| formula | symmetry | case | theory | remark | result |
|---|---|---|---|---|---|
| ErMoO4Cl | C2/m | - | r2SCAN meta-GGA | - | mean phonon frequency (Er) 124 cm-1; mean phonon frequency (Mo) 306 cm-1; mean phonon frequency (O) 435 cm-1; mean phonon frequency (Cl) 169 cm-1 |
| Pd3S | Cmcm, no. 63 | - | r2SCAN meta-GGA | - | highest mode slope 5.6 cm-1/GPa; highest mode Gruneisen parameter 1.64; least Gruneisen parameter of modes from 50 cm-1 0.4; bulk modulus 106 GPa |
| ordered GeSe0.75S0.25 | P-1, no. 2 | hole carriers | HSE06 with spin–orbit coupling | - | Seebeck coefficient at 300 K (doping 1e+18 per cm³) 524 μV/K; Seebeck coefficient at 300 K (doping 1e+19 per cm³) 329 μV/K; Seebeck coefficient at 300 K (doping 1e+20 per cm³) 161 μV/K; Seebeck coefficient at 300 K (doping 1e+21 per cm³) 55 μV/K |
| CuSc2B4O10 | P21/c | - | r2SCAN meta-GGA | - | vibrational free energy (50 K) 106 meV/atom; vibrational free energy (100 K) 106 meV/atom; vibrational free energy (200 K) 102 meV/atom; vibrational free energy (298 K) 93 meV/atom; vibrational free energy (600 K) 38 meV/atom; vibrational free energy (1000 K) -85 meV/atom |
| RbMgAuSe2 | Cmme, no. 67 | calculated at 300 K | r2SCAN+rVV10 | - | cubic forces at classical thermal displacements percent of harmonic 26; four phonon percent of heat carrying phonons scattering 24; tunnelling percent of conductivity 16 |
| TaPtAl | F-43m, no. 216 | hole carriers | r2SCAN with spin–orbit coupling | The undoped crystal's own electrons and holes change the coefficient by 10 μV/K or more up to 10¹⁸ per cm³ at 600 K and up to 10¹⁹ at 900 K, and the second set's often at heavier doping and lower temperature too. Those values hang on the gap, and on giving electrons and holes the same relaxation time. HSE06 gives these bands a gap of 1.12 eV | Seebeck coefficient at 300 K (doping 1e+18 per cm³) 568 μV/K; Seebeck coefficient at 300 K (doping 1e+19 per cm³) 370 μV/K; Seebeck coefficient at 300 K (doping 1e+20 per cm³) 184 μV/K; Seebeck coefficient at 300 K (doping 1e+21 per cm³) 44 μV/K |
| SrPt2O6 | P-31m | at 300 K | r2SCAN meta-GGA | - | median free path (heat carriers) 24 nm; median speed (heat carriers) 2.2 km/s; median lifetime (heat carriers) 11 ps |
| Sr2Zn2O2TeSe | P3m1, no. 156 | hole carriers | HSE06 with spin–orbit coupling | - | Seebeck coefficient at 300 K (doping 1e+18 per cm³) 420 μV/K; Seebeck coefficient at 300 K (doping 1e+19 per cm³) 222 μV/K; Seebeck coefficient at 300 K (doping 1e+20 per cm³) 51 μV/K |
| NiFe5O8 | C2/m, no. 12 | - | r2SCAN+U | has imaginary modes; without LO-TO splitting | highest zone-center phonon 691 cm-1 |
| Pr4C2Cl5 | Immm, no. 71 | - | r2SCAN meta-GGA | - | plasma energy 2.0 eV; root mean square Fermi speed 0.41 ×10⁶ m/s; states of both spins at Fermi level 0.21 per eV per atom; electron phonon coupling lambda 0.42; transport electron phonon coupling 0.62; phonon energy below which half of the transport coupling lies 8.1 meV |
| ordered Ga0.5Al0.5P | R3m, no. 160 | Ga 2p level, reference: gallium, in space group 64 | r2SCAN meta-GGA | - | binding energy from the valence band top 1116.30 eV; binding energy shift -0.10 eV; initial state part of the shift -0.81 eV; screening part of the shift 0.71 eV |
| Na4SiO4 | P-1, no. 2 | calculated at 300 K | r2SCAN meta-GGA | - | frequency below which heat is carried in 100 nm grains (50%) 82 cm-1; frequency below which heat is carried in 100 nm grains (90%) 221 cm-1 |
| MnCr2Se2S2 | F-43m, no. 216 | calculated at 600 K | r2SCAN meta-GGA | - | cubic forces at classical thermal displacements percent of harmonic 24; four phonon percent of heat carrying phonons scattering 9; tunnelling percent of conductivity 4 |
| ZrTe | P-6m2, no. 187 | - | r2SCAN meta-GGA | - | mean phonon frequency 152 cm-1; Debye temperature of the mean phonon frequency 291 K; widest phonon gap 0 cm-1; zero point energy 28.3 meV/atom; isochoric specific heat at 298 K 0.217 J/(g K) |
| CuAl2Si2O7F2 | Pnma, no. 62 | - | r2SCAN meta-GGA | - | highest phonon frequency 1063 cm-1; highest longitudinal phonon frequency at gamma 1063 cm-1; mean phonon frequency 490 cm-1; Debye temperature of the mean phonon frequency 940 K; widest phonon gap 88 cm-1; zero point energy 91.1 meV/atom |
| orthorhombic LiMgN | - | calculated at 600 K | r2SCAN meta-GGA | - | median free path (heat carriers) 8.3 nm; median speed (heat carriers) 5.4 km/s; median lifetime (heat carriers) 1.2 ps |